HSE12 predicts that the (11-20) surface of Zr3NbC2N2 [R-3m] (4.8 Å film) has a DOS near EF (about ±0.2 eV) of 0.217 states/eV per atom. HSE predicts that a (101) film of TiBi2 (about 9 Å thick, with Pb for the outermost Bi) has a DOS near EF (about ±0.2 eV) of 0.464 states/eV per atom. DFT-LDA predicts that ZrCoGe [P4/nmm, tetragonal] has a DOS near EF (about ±0.2 eV) of 0.927 states/eV per atom. OFR2 gives a two-dimensional (2D) nanosheet of Hf3ZrSeTe7 [Cm, monoclinic] (2 layers) a DOS near EF (about ±0.2 eV) of 0.161 states/eV per atom. HSE gives Sc3Hf4Zr4 (110) [Immm, orthorhombic] (7.7 Å film) a DOS near EF (about ±0.2 eV) of 1.140 states/eV per atom. PBEsol+SOC predicts that a film, in (0001) orientation, of Al (about 14 Å thick, with In for the outermost Al) (remark: doubtful) has a DOS near EF (about ±0.2 eV) of 0.467 states/eV per atom. MS0 gives MgLaZn2In (100) [I-4m2, tetragonal] (6.6 Å film) (remark: doubtful) a DOS near EF (about ±0.2 eV) of 0.793 states/eV per atom. r2SCAN+D3(BJ) predicts that CaRh2GeP (100) [I4mm, tetragonal] (6.0 Å film) (remark: doubtful) has a DOS near EF (about ±0.2 eV) of 0.473 states/eV per atom. HSE gives Sc2ZrZn (110) [P4/mmm, tetragonal] (9.0 Å film) a DOS near EF (about ±0.2 eV) of 0.460 states/eV per atom. SCAN+rVV10 gives a film, in (010) orientation, of TaW3 (about 9 Å thick ({110} on the underlying cubic axes), with Mo for the outermost Ta) (remark: doubtful) a DOS near EF (about ±0.2 eV) of 0.664 states/eV per atom. vdW-DF3-opt1 predicts that Au6CuAl2 [Fmmm, orthorhombic] has a DOS near EF (about ±0.2 eV) of 0.286 states/eV per atom. BEEF-vdW predicts that a film, in (100) orientation, of YFe4Ge2 (about 7 Å thick, with Si for the outermost Ge) has a DOS near EF (about ±0.2 eV) of 0.914 states/eV per atom, a spin polarization near the Fermi level of -16.81 % and a largest on-site spin moment of 2.084 μB. r²SCAN predicts that WCoGe (10-10) [P-62m, hexagonal] (5.2 Å film) has a DOS near EF (about ±0.2 eV) of 0.518 states/eV per atom, a spin polarization near the Fermi level of 45.94 % and a largest on-site spin moment of 1.726 μB. r²SCAN predicts that Ru4RhAl5 (110) [P4/mmm, tetragonal] (8.4 Å film) has a DOS near EF (about ±0.2 eV) of 0.723 states/eV per atom. PBEsol+SOC gives the (100) surface of HfMoO4 [Cmmm] (6.7 Å film) a DOS near EF (about ±0.2 eV) of 0.509 states/eV per atom and a largest on-site spin moment of 0.001 μB. GGA-PBEsol gives Y3NiAl3Ge2 (10-10) [P-62m, hexagonal] (11.9 Å film) a DOS near EF (about ±0.2 eV) of 0.358 states/eV per atom. r2SCAN+rVV10 gives Ba3Mg2 (101) [P4/mmm, tetragonal] (16.8 Å film) a DOS near EF (about ±0.2 eV) of 1.139 states/eV per atom. GGA-PBEsol gives Ti6Ta2Mo (0001) [P-3, trigonal] (5.6 Å film) (remark: doubtful: the cells may differ in a second way, such as a distortion that only some of them made, so their differences needn't come from the stated change) a DOS near EF (about ±0.2 eV) of 1.727 states/eV per atom. HSE gives TaRu3Co2Al4 (010) [Amm2, orthorhombic] (6.3 Å film) a DOS near EF (about ±0.2 eV) of 0.349 states/eV per atom, a spin polarization near the Fermi level of 8.00 % and a largest on-site spin moment of 1.798 μB. HSE gives Sc4Pd2Al (0001) [R-3m, rhombohedral] (22.0 Å film) a DOS near EF (about ±0.2 eV) of 0.482 states/eV per atom. HSE03 predicts that Ti3Ir (010) [Immm, orthorhombic] (6.6 Å film) has a DOS near EF (about ±0.2 eV) of 1.042 states/eV per atom. vdW-DF2 gives V9Ir (100) [C2/m, monoclinic] (18.0 Å film) a DOS near EF (about ±0.2 eV) of 1.284 states/eV per atom. GGA-PBEsol gives PdCuSn2 (11-20) [P-3m1, trigonal] (8.2 Å film) a DOS near EF (about ±0.2 eV) of 0.492 states/eV per atom. HSE predicts that ordered Hf0.5Ti0.5Ni (11-20) [R-3m, rhombohedral] (6.2 Å film) has a DOS near EF (about ±0.2 eV) of 0.627 states/eV per atom. GGA-PBEsol gives ordered IrIn0.5Ga0.5 (110) [P4/mmm, tetragonal] (8.4 Å film) a DOS near EF (about ±0.2 eV) of 0.722 states/eV per atom. r2SCAN+SOC predicts that Rh5Cu (101) [P4/mmm, tetragonal] (10.4 Å film) has a DOS near EF (about ±0.2 eV) of 1.413 states/eV per atom. optPBE-vdW gives the (101) surface of MoPt5Cu4 [P4/mmm] (5.4 Å film) a DOS near EF (about ±0.2 eV) of 0.905 states/eV per atom. r²SCAN gives PdSe [P42/mmc, tetragonal] a DOS near EF (about ±0.2 eV) of 0.293 states/eV per atom and a mean magnitude of the group velocity on the Fermi surface of 2.343 10⁵ m/s. HSE gives Fe4Al3Si [P4/mmm, tetragonal] a DOS near EF (about ±0.2 eV) of 0.149 states/eV per atom, a spin polarization near the Fermi level of -6.73 % and a largest on-site spin moment of 1.192 μB. r²SCAN predicts that SrCd2 [Imma, orthorhombic] has a DOS near EF (about ±0.2 eV) of 0.635 states/eV per atom. HISS gives VWSn (110) [I4/mmm, tetragonal] (4.5 Å film) a DOS near EF (about ±0.2 eV) of 0.453 states/eV per atom, a spin polarization near the Fermi level of -59.70 % and a largest on-site spin moment of 2.094 μB. optB88-vdW gives AuSnAs [P3m1, trigonal] a DOS near EF (about ±0.2 eV) of 0.487 states/eV per atom and a mean magnitude of the group velocity on the Fermi surface of 9.125 10⁵ m/s.